{"formula": "α-AlF₃(011̄2) plus one AlF₃ unit", "case": "reaction Al* + 3 F* + 3 Htfac(g) → Al(tfac)3(g) + 3 HF(g) (tfac = trifluoroacetylacetonate) at the added Al atom (originally bonded to 5 F), 1.92 nm² surface cell", "xc": "RPBE//r²SCAN+rVV10", "remark": "r2SCAN+rVV10 missed its lab check on which materials etch", "ΔE_rxn per atom removed (overall reaction) [eV]": 1.57}
{"formula": "GaF₃ bulk phase", "sg": "R-3c", "case": "etch reaction GaF3(s) + DME(g) → GaF3(DME)(g) (DME = 1,2-dimethoxyethane)", "xc": "HSE06-D3(BJ)//r²SCAN+rVV10", "remark": "only r2SCAN+rVV10 has a lab check's verdict", "ΔE_rxn per atom removed (overall reaction) [eV]": 1.18}
{"formula": "ZrO₂(1̄11) (monoclinic, fluorinated surface, 18.0 F/nm²)", "case": "reaction Zr* + 4 F* + 3 Hacac(g) → Zr vacancy + ZrF(acac)3(g) + 3 HF(g) at a top Zr atom (originally bonded to 6 F; already out on the surface, 6.4 Å from its lattice site), for a reconstructed variant of the surface, lateral cell area 1.33 nm²", "xc": "RPBE//r²SCAN+rVV10", "remark": "r2SCAN+rVV10 missed its lab check on which materials etch; the surface has many rebuilt forms, and lower ones may exist; the surface is metastable, as it has a lower form", "ΔE_rxn per atom removed (overall reaction) [eV]": 1.96}
{"formula": "fluorinated (111) surface of cubic bixbyite Y₂O₃, 3.1 F atoms/nm²", "case": "reaction Y* + 3 F* + 2 CO(g) → Y vacancy + YF3(CO)2(g) at a top Y atom (originally bonded to 3 O and 3 F), 1.94 nm² surface cell", "xc": "ωB97M-V//r²SCAN+rVV10", "remark": "not checked against measurements", "ΔE_rxn per atom removed (overall reaction) [eV]": 8.08}
{"formula": "CuBr bulk phase", "sg": "F-43m", "case": "etch reaction CuBr(s) + Hacac(g) → Cu(acac)(g) + HBr(g)", "xc": "HSE06-D3(BJ)//r²SCAN+rVV10", "remark": "only r2SCAN+rVV10 has a lab check's verdict", "ΔE_rxn per atom removed (overall reaction) [eV]": 3.19}
{"formula": "ZrF₄ bulk phase", "sg": "C2/c", "case": "etch reaction ZrF4(s) + 4 Htfac(g) → Zr(tfac)4(g) + 4 HF(g) (tfac = trifluoroacetylacetonate)", "xc": "ωB97M-V//r²SCAN+rVV10", "remark": "only r2SCAN+rVV10 has a lab check's verdict", "ΔE_rxn per atom removed (overall reaction) [eV]": 2.00}
{"formula": "bulk CuCl2", "sg": "C2/m", "case": "etch reaction CuCl2(s) + 2 HNMe2(g) → Cu(NMe2)2(g) + 2 HCl(g)", "xc": "HSE06-D3(BJ)//r²SCAN+rVV10", "remark": "only r2SCAN+rVV10 has a lab check's verdict", "ΔE_rxn per atom removed (overall reaction) [eV]": 3.39}
{"formula": "bare CaO(100)", "case": "reaction Ca* + 2 Hhfac(g) → Ca vacancy holding 2 H + Ca(hfac)2(g) at a top Ca atom (originally bonded to 5 O), 1.37 nm² cell", "xc": "r²SCAN+rVV10", "remark": "this method missed its lab check on which materials etch", "ΔE_rxn per atom removed (overall reaction) [eV]": -1.06}
{"formula": "fivefold-coordinated site on ScF₃(100)", "case": "reaction Sc* + 3 F* + Hdmae(g) → Sc vacancy + ScF2(dmae)(g) + HF(g) (dmae = 2-dimethylaminoethoxide) at a top Sc atom (originally bonded to 5 F), 1.62 nm² surface cell", "xc": "ωB97M-V//r²SCAN+rVV10", "remark": "r2SCAN+rVV10 missed its lab check on which materials etch; includes a rearrangement of the surface; the vacancy's form may be peculiar to r2SCAN+rVV10", "ΔE_rxn per atom removed (overall reaction) [eV]": 4.97}
{"formula": "SrF₂ (111)", "case": "reaction Sr* + 2 F* + NH3(g) → Sr vacancy + SrF2(NH3)(g) at a top Sr atom (originally bonded to 7 F), 1.29 nm² surface cell", "xc": "RPBE//r²SCAN+rVV10", "remark": "not checked against measurements", "ΔE_rxn per atom removed (overall reaction) [eV]": 4.39}
{"formula": "MgCl2(10-14)", "case": "reaction Mg* + 2 Cl* + dmpe(g) → Mg vacancy + MgCl2(dmpe)(g) (dmpe = 1,2-bis(dimethylphosphino)ethane) at a top Mg atom (originally bonded to 5 Cl), 1.56 nm² cell", "xc": "r²SCAN+rVV10", "remark": "not checked against measurements", "ΔE_rxn per atom removed (overall reaction) [eV]": 1.50}
{"formula": "bulk SnF4", "sg": "I4/mmm", "case": "etch reaction SnF4(s) + CF3COOH(g) → SnF3(CF3COO)(g) + HF(g)", "xc": "r²SCAN+rVV10", "ΔE_rxn per atom removed (overall reaction) [eV]": 2.05}
{"formula": "HfF₄(100) carrying one additional HfF₄ formula unit", "case": "reaction Hf* + 4 F* + 4 HCOOH(g) → Hf(HCOO)4(g) + 4 HF(g) at the added Hf atom (originally bonded to 6 F), 1.52 nm² surface cell", "xc": "r²SCAN+rVV10", "remark": "this method missed its lab check on which materials etch", "ΔE_rxn per atom removed (overall reaction) [eV]": 2.71}
{"formula": "ZnF2(110) with one added ZnF2 unit", "case": "reaction Zn* + 2 F* + TMEDA(g) → ZnF2(TMEDA)(g) (TMEDA = tetramethylethylenediamine) at the added Zn atom (originally bonded to 5 F), 1.65 nm² cell", "xc": "rev-vdW-DF2//r²SCAN+rVV10", "remark": "not checked against measurements", "ΔE_rxn per atom removed (overall reaction) [eV]": 0.15}
{"formula": "bulk BaF2", "sg": "Fm-3m", "case": "etch reaction BaF2(s) + 2 H(Me2amd)(g) → Ba(Me2amd)2(g) + 2 HF(g) (Me2amd = N,N'-dimethylacetamidinate)", "xc": "ωB97M-V//r²SCAN+rVV10", "remark": "only r2SCAN+rVV10 has a lab check's verdict", "ΔE_rxn per atom removed (overall reaction) [eV]": 5.47}
{"formula": "MgF₂ (110)", "case": "reaction Mg* + 2 F* + iPrOH(g) → Mg vacancy + MgF(OiPr)(g) + HF(g) at a top Mg atom (originally bonded to 5 F), 1.58 nm² surface cell", "xc": "rev-vdW-DF2//r²SCAN+rVV10", "remark": "r2SCAN+rVV10 missed its lab check on which materials etch", "ΔE_rxn per atom removed (overall reaction) [eV]": 6.08}